Crystal, Space group, Case, Method, Remark, Substitution energy E_sub [eV]
RuFeTe4, P2/m, "sulfur-for-tellurium substitution (STe) (3-fold site), 1/16 substitution", r²SCAN+rVV10, -, 0.11
Ge2Si13C, Cm, "As substituting for Si (site 13 of 13), 1 in 39", hybrid DFT (HSE06), doubtful: it includes the strain energy of another functional's geometry, 0.19
Li8Rh4AlGa3, P-43m, "cadmium-for-gallium substitution (CdGa), 1/6 substitution", DFT (PBEsol), -, 1.01
LaTiNbO6, C2, "fluorine-for-oxygen substitution (FO) (site 2 of 6), 1/24 substitution", DFT (PBEsol), -, 0.22
Sc4As3Se, Cmmm, "iodine-for-selenium substitution (ISe), 1/4 substitution", DFT (PBEsol), -, 1.83
Ni5GeSi, P4/mmm, "Bi substituting for Ge, 1 in 4", mBEEF, doubtful: it includes the strain energy of another functional's geometry, 1.90
Ca4In2O, I41/amd, "strontium-for-calcium substitution (SrCa) (13-fold site), 1/16 substitution", DFT (r2SCAN), -, 0.36
Mo3Ir, Pm-3n, "Ce substituting for Mo, 1 in 24", DFT (PBEsol), -, 1.13
CdZn2S3, Imm2, "gallium-for-cadmium substitution (GaCd), 1/5 substitution", DFT (r2SCAN), -, 1.46
MgZr3N, Pm-3m, "arsenic-for-nitrogen substitution (AsN), 1/8 substitution", DFT (PBEsol), -, 4.37
Si8C7Ge, Pmm2, "nitrogen-for-carbon substitution (NC) (site 2 of 5), 1/14 substitution", DFT (LDA), doubtful: it includes the strain energy of another functional's geometry, -0.87
SnS2, I41/amd, "carbon-for-sulfur substitution (CS), 1/16 substitution", MACE-MPA-0 (machine-learned potential), -, 4.57